DFT results

Within ωB97X-D3(BJ), the exchange reaction RuH3(O)F(g) + SiH4(g) → RuH4(O)(g) + SiH3F(g) is found to have a length of the newly formed Ru–H bond in the first product of 1.58 Å, a Mayer bond index for the Ru-H bond formed in the first product of 0.90, a Hirshfeld atomic charge of ruthenium in product 1 of 0.48 e, a new Si–F bond length in the second product of 1.61 Å, a Mayer's bond order for the new silicon-fluorine bond in the second-listed product of 1.06 and a net charge on Si in the second product from Hirshfeld population analysis of 0.43 e.